PdS2 [C2/m], at 300 K; r2SCAN+rVV10; cutoff frequency for 50% of the phonon heat transport in 100 nm grains 83 cm^-1; cutoff frequency for 90% of the phonon heat transport in 100 nm grains 157 cm^-1
GaRuF6 [R-3, No. 148], calculated at 300 K; r²SCAN; cutoff frequency for 50% of the phonon heat transport in 100 nm grains 89 cm^-1; cutoff frequency for 90% of the phonon heat transport in 100 nm grains 208 cm^-1
BaFeRhO6 [P312, No. 149], calculated at 600 K; r2SCAN+U; cutoff frequency for 50% of the phonon heat transport in 100 nm grains 71 cm^-1; cutoff frequency for 90% of the phonon heat transport in 100 nm grains 283 cm^-1
KPrSiSe4 [P21, No. 4], calculated at 600 K; r2SCAN+rVV10; cutoff frequency for 50% of the phonon heat transport in 100 nm grains 29 cm^-1; cutoff frequency for 90% of the phonon heat transport in 100 nm grains 137 cm^-1